formula	space group	case	functional	remark	result
HfVMo₂N₄	P3m1	biaxially strained by -1% in the (0001) plane	GGA-PBEsol	-	volume 9.8 Å³ per atom
Li₄Hf₂Se₅S	Pm	-	PET-OMat-S (machine-learned potential)	-	bulk modulus 36 GPa
BaAsF	Cmcm	-	r2SCAN meta-GGA	-	lattice constant a 4.486 Å; lattice constant b 14.78 Å; lattice constant c 4.365 Å; density 5.307 g/cm³; mean distance to the nearest neighbour 2.599 Å
CoPS	Pca21	-	mBJ	-	onset of strong absorption (10 per μm) 2.236 eV; reflectance at 589 nm 44.35 %; refractive index at 589 nm 4.981; extinction coefficient at 589 nm 0.167; refractive index at 193 nm 2.004; extinction coefficient at 193 nm 2.115
Co₃Si	P6₃/mmc	uniaxial [11̄00] strain of +1.5%	GGA-PBEsol	-	density of states within about 0.2 eV of the Fermi level 1.141 states/eV per atom; energy relative to the unstrained cell 2.667 meV/atom; uniaxial stress, positive in tension 5.471 GPa
Pb₂GeCl₆	R3̄m	-	DFT-LDA	-	hole mass (harmonic mean over directions) 1.793 m_e
La₂Sn₂O₇ pyrochlore	-	uniaxial [001] strain of -3%	PET-OMAD-S (machine-learned potential)	-	energy relative to the unstrained cell 8.084 meV/atom; uniaxial stress, positive in tension -5.320 GPa
B19 VPt	-	under 2.5 GPa	TPSS	-	calculated band gap 0.00 eV
BaCu₄Se₃	Cmcm	(100)-plane biaxial strain: +3%, cell clamped out of plane	SevenNet-0 (machine-learned potential)	-	energy relative to the unstrained cell 11.52 meV/atom; mean in-plane stress, positive in tension 2.857 GPa
Cs₂LaRuO₆	Fm3̄m	-	MACE-MPA-0 (machine-learned potential)	-	formation energy -1.82 eV per atom
InBi	P2₁/m	-	MS0	-	density of states within about 0.4 eV of the Fermi level 0.484 states/eV per atom
CH₆N₄O₄	P2₁/c	-	PBEsol+D3	doubtful	hole mass (harmonic mean over directions) 1.728 m_e
Mo2Ir3Co3	Pm	+0.5% uniaxial strain along [100]	GGA-PBEsol	-	calculated band gap 0.00 eV
Cu₄Ag₂Al₉	C2/m	-	GGA-PBEsol	-	volume 14.7 Å³ per atom
Sc₄AsSe₄	C2/m	-	TPSS	-	density of states within about 0.2 eV of the Fermi level 0.275 states/eV per atom
Rb₃K₂CuAsP	R3̄m	R3̄m atomic arrangement with 100% mixed pairs	GGA-PBEsol	-	shear modulus (Hill average) 9.03 GPa; Young's modulus (Hill average) 23.41 GPa; highest zone-centre vibration of the computed cell 347.2 cm⁻¹; energy relative to the R3m order 0.027 meV/atom; Poisson's ratio (Hill average) 0.296; longitudinal speed of sound in a polycrystal 3.037 km/s
Cd4MgS3Te2	Cm	-	GGA-PBEsol	-	volume 27.9 Å³ per atom
Ag₃TeS₃F	R3m	-	DFT-LDA	-	calculated smallest direct gap 0.811 eV
CaIrFeGe₂	I4̄m2	-	PET-OMat-S (machine-learned potential)	-	elastic constant C44 52.90 GPa; Poisson's ratio (Hill average) 0.293; longitudinal speed of sound in a polycrystal 4.592 km/s; transverse speed of sound in a polycrystal 2.484 km/s; elastic Debye temperature 317.4 K
GaAl₃P₃As	Pm	-	r2SCAN meta-GGA	-	calculated band gap 1.67 eV
Mg3Ag4Al	I4/mmm	-	PET-MAD-S 1.6 (machine-learned potential)	-	lowest optical phonon at the zone centre (negative if imaginary) 63.04 cm⁻¹
Y2Si2O7	P21/m	+2% biaxial strain in the (001) plane	GGA-PBEsol	-	energy relative to the unstrained cell 6.514 meV/atom; mean in-plane stress, positive in tension 4.228 GPa
C₂H₁₂F₆N₂Si	C2/c	under 3 GPa	HSE06+D3(BJ)	doubtful: this method may have relaxed the cell to another structure than the given one	volume 8.0 Å³ per atom
Nb₆Mo	C2/m	-	TASK	-	calculated band gap 0.00 eV
SrZrIrAl	F-43m	-	MACE-MPA-0 (machine-learned potential)	-	shear modulus (Hill average) 21.07 GPa; Young's modulus (Hill average) 59.89 GPa; elastic constant C11 175.8 GPa; elastic constant C12 101.7 GPa; elastic constant C44 14.18 GPa; Poisson's ratio (Hill average) 0.421
Co3Pt2Pd5	P4/mmm	-	optPBE-vdW	-	net magnetic moment 0.79 μB per atom
spinel ZnGa₂O₄	-	uniaxial [001] strain of -0.8%	PET-OMAD-S (machine-learned potential)	-	energy relative to the unstrained cell 0.313 meV/atom; uniaxial stress, positive in tension -1.198 GPa
ZrTaMo₄	Cmmm	-	SCAN	-	density of states within about 0.2 eV of the Fermi level 0.524 states/eV per atom
Fe4Ni2CdGa	P-4m2	-	r2SCAN meta-GGA	-	formation energy 0.03 eV per atom
PbGeAs₂	I4̄2d	-	r2SCAN meta-GGA	doubtful: the gap is so narrow that the bands may be crossed or inverted	calculated band gap 0.05 eV
RuPt₂AgCu₄	R3̄m	-	GGA-PBEsol	-	lattice constant a 4.215 Å; lattice constant c 20.59 Å; density 13.42 g/cm³; mean distance to the nearest neighbour 2.550 Å; shortest distance from Pt to its first shell of neighbours 2.530 Å; longest distance from Pt to its first shell of neighbours 3.007 Å
Zr6CSb	R-3	-	r2SCAN meta-GGA	-	formation energy -0.49 eV per atom